Calculated properties

optB88-vdW//r²SCAN+rVV10 predicts that RuO4 adsorbed on a full inhibitor layer of pivalic acid (bound by tBuCOOH + NH2* → C5H9O2* + NH3; 3.4 per nm²), less one molecule per cell, on a-Si3N4 slab terminated by NH2 (4.3 nm⁻²) and NH (4.3 nm⁻²) (1.16 nm² cell) (remark: not checked against measurements; one patch of a glass that a learned potential made; the slab has a lower form) has an adsorption energy for molecular (undissociated) adsorption, negative if favorable of -0.82 eV.

ωB97M-V//ωB97X-D3(BJ) predicts that F⁻ production by DEA to gas-phase NbOF3 with NbOF2 as the neutral fragment (remark: not checked against measurements) has a thermodynamic energy threshold E_thr at 0 K of 2.84 eV.

PBE0-D3(BJ)//ωB97X-D3(BJ) gives non-resonant production of the fragment ion pair Si⁺ + OH⁻ by electron impact on gaseous Si(OH) (remark: not checked against measurements) a thermodynamic energy threshold E_thr at 0 K of 11.57 eV.

HSE06 predicts that gadolinium- and scandium-doped Pca2_1 Hf0.5Zr0.5O2 with the two dopants on 6.25% and 6.25% of the cation sites respectively and 3.12% of the O sites vacant for charge compensation (stress-free, one quasi-random Hf14Zr14Gd2Sc2O62 cell, single domain, axis 1 the long one and 3 along the polarization as counted from fluorite) (remark: not checked against measurements; the polar phase is strongly distorted; functionals disagree widely) has an e33 of -0.10 C/m².

r2SCAN predicts that chlorine at the Σ7 (321)[-111] symmetric tilt grain boundary in fcc iridium (substituting on the most compressed Ir site, one solute atom per 0.83 nm²) (remark: this method missed its lab check) has a segregation energy ΔE_seg from a bulk Ir substitutional site (negative if bound) of -0.04 eV.

a collision-limit estimate on PBE0-D3(BJ) predicts that the gas-phase reaction RhCp(CO)(NCMe) → RhCp(NCMe) + CO (NCMe: acetonitrile) (remark: not checked against measurements) has a log10(k∞,max/s⁻¹) at 200 °C of -5.8, a log10(k∞,max/s⁻¹) at 300 °C of -1.5 and a log10(k∞,max/s⁻¹) at 400 °C of 1.4.

rev-vdW-DF2//r²SCAN+rVV10 gives atomic Cl adsorbed on bare monoclinic ZrO2(-111) (coverage 0.75 per nm²) (remark: not checked against measurements) an electronic adsorption energy ΔE_ads, exothermic negative of -1.46 eV and an adsorption energy with respect to 1/2 Cl2(g) of -0.04 eV.

B2GP-PLYP-D3(BJ)//ωB97X-D3(BJ) gives the gas-phase ion-pair formation e⁻ + AlMe2(hfac) → AlMe2⁺ + hfac⁻ + e⁻ (hfac: hexafluoroacetylacetonato) (remark: not checked against measurements) a thermodynamic energy threshold E_thr at 0 K of 8.08 eV.

LAK on r²SCAN geometries gives a Zn atom (bonded to 4 O; 2.97 Å from the defect) at interstitial H (charge -1; as a hydroxyl; nearest metals Zn at 2.4 Å, Ga at 2.5 Å, Zn at 3.0 Å, In at 3.2 Å and Ga at 3.3 Å) in amorphous In-Ga-Zn-O (In:Ga:Zn = 4:2:3) (remark: such values missed their lab check; a learned potential made the glass; it may ionize in a larger cell; metals trap two of the electrons, and in HSE06 such forms are almost never as stable as charge +1; includes a lasting rearrangement of the glass) a ⁶⁷Zn NQCC (C_Q) of 31.6 MHz.

ωB97M(2) with measured sublimation enthalpies and rev-vdW-DF2's formation energy of the solid predicts that the reaction 2 Ir(EtCp)(cod)(g) + 9 Al(N(CH3)2)3(g) → Ir2Al9(s) + 27 CH3NCH2(g) + 15 C2H4(g) + 9/2 H2(g) (cod: 1,5-cyclooctadiene) (remark: the same calculation in ωB97M-V missed its lab check) has a ΔH(298 K) of reaction of 39.11 eV.

HSE06-D3(BJ)//r²SCAN+rVV10 predicts that the reaction O-H* + Ru(EtCp)2 → O-Ru(EtCp)* + EtCpH (Ru(EtCp)2 = bis(ethylcyclopentadienyl)ruthenium) at a full inhibitor layer of aniline (bound by aniline + OH* → C6H6N* + H2O; 3.9 per nm²), less one molecule per cell, on amorphous Ta2O5 surface with an OH density of 4.7 nm⁻² (1.27 nm² cell) (remark: not checked against measurements; crowded by its periodic images; from a constrained structure, not a true saddle; one patch of a glass that a learned potential made; the slab has a lower form) has a transition-state energy relative to the adsorbed state of 1.30 eV.

HSE06 on r²SCAN geometries gives an In atom (bonded to 5 O; 3.74 Å from the defect) at an O vacancy holding one H (charge -1; as H on metal; the missing O was bonded to 2 In, 1 Ga and 1 Zn; nearest metals Zn at 1.8 Å, Ga at 1.9 Å, In at 2.0 Å, In at 2.6 Å and In at 3.8 Å) in low-density amorphous InGaZnO4 (5.24 g/cm³) (remark: such values missed their lab check, which had only other elements; a learned potential made the glass; it may ionize in a larger cell; metals trap two of the electrons, and in HSE06 such forms are almost never as stable as charge +1) a QCC C_Q for In-115 of 219 MHz.

HSE06 ΔSCF on r²SCAN+rVV10 geometries predicts that a surface Ge atom (bonded to 3 Ge, and to B of the adsorbate; 0.3 Å below the adsorbate-free surface's top heavy atom) beside reacted B2H6 (rearranged) on pristine p(2×2)-reconstructed Ge(100) with buckled dimers (coverage 0.78 per nm²) (remark: its lab check passed, but had no case like this; a 3p hole stands in for the 3d one; other products may be lower) has a Ge 3d5/2 BE (vs. E_vac of the adsorbate-free surface, one-point calibration to experiment) of 33.63 eV and a ΔBE(Ge 3d5/2) vs. the substrate peak of -0.19 eV.

HSE06 gives the H–B complex (H_i–B_C) in 4H-SiC (4H polytype, charge -1, spin 1/2, on the quasi-cubic site of C, about Cs symmetry, nucleus: Si with 3 C at 1.89 to 1.91 Å and 1 B at 1.93 Å, 2.9 Å from the atom with the most spin, mean of 2 alike) (remark: this charge is never the stable one) a spin density integrated over the atom's Voronoi cell of 0.050 electrons, an integrated s spin density inside the atomic PAW sphere of 0.002 electrons, a spin-up minus spin-down p occupation in the atom's PAW sphere of 0.009 electrons and a d contribution to the site's PAW-sphere spin magnetisation of 0.008 electrons.

r²SCAN+rVV10//rev-vdW-DF2 predicts that SiCl3 adsorbed on Ni(111) (remark: the same calculation in rev-vdW-DF2 missed its lab check) has a formation energy referenced to gas-phase HCl, SiH4 and H2 of -4.07 eV.

RPBE at r²SCAN's lattice gives F on O's site next to interstitial H in α-Al2O3 [R-3c] (charge -2, C1 symmetry, local vibrational mode: the 2nd highest of 3, a bend or wag of H across its bonds to Al and Al) an ω_harm (80-site cell, 1 k-point) of 1343 cm^-1.

scalar-relativistic LDA gives a neutral Sr atom interacting with a neutral Y atom in vacuum (lowest electronic state found, relative to the separate atoms) (remark: not checked against measurements) a two-body interaction energy at 0.7 Å separation of 733.5 eV, a two-body interaction energy at 0.8 Å separation of 465.5 eV, a two-body interaction energy at 0.9 Å separation of 304.8 eV, a two-body interaction energy at 1 Å separation of 202.6 eV, a two-body interaction energy at 1.1 Å separation of 136.6 eV and a two-body interaction energy at 1.2 Å separation of 92.79 eV.

RPBE ΔSCF on r²SCAN+rVV10 geometries predicts that a surface Si atom (bonded to 3 Co and 2 Si, and to F of the adsorbate; 0.2 Å below the adsorbate-free surface's top heavy atom) beside reacted SF4 (split into FS (on Co and Si) and 3 × F (on Si)) on CoSi2(111) (bare, Si-Co-Si termination) (coverage 0.91 per nm²) (remark: its lab check passed, but had no case like this; other products may be lower) has an E_B(Si 2p3/2) (E_F = 0, calibrated to one experimental line) of 100.09 eV and a ΔBE(Si 2p3/2) vs. the substrate peak of 0.59 eV.

ωB97M-V/SMD//B3LYP-D4 with no outer waters predicts that the aqueous conversion of [Fe(C3H2O4)(H2O)4] (octahedral, quintet, ligand bound by 2 carboxyl O) to [Fe(C3H2O4)(H2O)5] (octahedral, quintet, ligand bound by 1 carboxyl O) (balanced by liquid water; ligand, in any protonation state: malonate) (remark: not checked against measurements) has a standard free energy change ΔG° at 25 °C of 22.3 kJ/mol.

PBE0-D3(BJ) on r²SCAN+rVV10 geometries predicts that the reaction Si-O + H2O → Si-OH + H-O of one molecule with one Si-O bond in Si28B6P4O75 model of BPSG with three B and two P for every 14 Si (at one 1.62 Å bond picked for a low transition state, with the attacked Si bonded to 4 O, and the leaving O to 2 Si at an angle of 144° to the bond) (remark: the glass is a bond-switching model) has a calculated electronic gap of the cell at k = 0 before the gas molecule enters of 7.81 eV, a calculated E_g(Γ) of the cell in the reactant complex of 7.09 eV, a calculated E_g (Γ point, TS) of 7.81 eV and a calculated product-state energy gap of the cell at the Gamma point of 7.79 eV.

PBEsol + Boltzmann transport with a constant mean free path gives cubic Li2PdAl [F-43m] (r2SCAN structure) (remark: the same calculation in r2SCAN missed its lab check; the mean Hall coefficient's sign depends on the scattering that is assumed) a normal Hall coefficient at 295 K (low field, negative for n-type conduction) of -0.066 ×10⁻¹⁰ m³/C.

RPBE//rev-vdW-DF2 gives TiF2* + H* → TiF* + HF* on Si-terminated C54-TiSi2(111) (remark: the saddle is only one stage's, and another may be higher; DFT didn't follow the whole path) an E_a relative to separately adsorbed reactants of 1.36 eV.

ωB97M-V//r²SCAN+rVV10 predicts that the etch step (*O)3Si(OH) + HI(g) → (*O)3SiI + H2O(g) (HI replacing OH) on OH-terminated α-cristobalite SiO2(101) (4.9 single silanols/nm²) (1.63 nm² cell) (remark: not checked against measurements) has an adsorption energy before reaction (negative if bound) of -0.20 eV, a reaction energy from the separated reactants to the separated products of 0.46 eV, a ΔE (separated reactants → separated products, best site) of 0.39 eV, an energy of the adsorbed products relative to the separated reactants, before desorption of -0.08 eV and an energy of the desorbed gaseous product relative to its adsorbed state of 0.54 eV.

optB88-vdW//rev-vdW-DF2 predicts that the reaction IrF6(g) + 7 AlI3(g) → IrAl(s) + 6 AlFI2(g) + 9/2 I2(g) (remark: this method missed its lab check, putting depositions too far uphill) has a ΔE_elec of reaction of -6.88 eV, a reaction free energy at 200 °C with each gas at 1 bar of -8.68 eV, a reaction free energy at 300 °C with each gas at 1 bar of -9.04 eV and a reaction free energy at 400 °C with each gas at 1 bar of -9.40 eV.